Relaxed structures from a DFT study of the gas-phase protolysis MoO2F2 + (CH3)2NNH2 → MoO2(CH3N(CH3)NH)F + HF

They can include metastable forms and fragments. Learned potentials proposed many of the starting structures.

A free molecule (2 C, 1 F, 7 H, 1 Mo, 2 N and 2 O atoms, singlet), relaxed in ωB97X-D3(BJ):
15
pbc="F F F"
Mo -0.337 1.361 1.198
C -0.351 -1.612 0.199
H 0.533 -2.08 0.654
H -0.66 -2.169 -0.699
H -1.167 -1.595 0.93
N -0.02 -0.228 -0.165
C 1.082 -0.122 -1.128
H 1.312 0.937 -1.303
H 0.8 -0.616 -2.073
H 1.972 -0.607 -0.707
N -1.174 0.56 -0.438
H -1.137 0.984 -1.36
F -1.55 2.787 1.286
O -0.512 0.394 2.564
O 1.208 2.007 1.042

The reactants' complex (2 C, 2 F, 8 H, 1 Mo, 2 N and 2 O atoms, singlet), relaxed in ωB97X-D3(BJ):
17
pbc="F F F"
Mo -0.222 1.408 1.329
F -1.826 1.485 0.299
F -0.955 2.698 2.45
O 1.206 2.098 0.816
O 0.124 0.141 2.367
C 1.485 -0.631 -0.298
H 2.145 0.224 -0.479
H 1.635 -1.395 -1.08
H 1.694 -1.064 0.688
N 0.088 -0.157 -0.325
C -0.841 -1.289 -0.12
H -0.707 -2.032 -0.925
H -1.872 -0.912 -0.135
H -0.636 -1.755 0.852
N -0.126 0.486 -1.587
H -1.04 0.926 -1.541
H -0.154 -0.23 -2.311
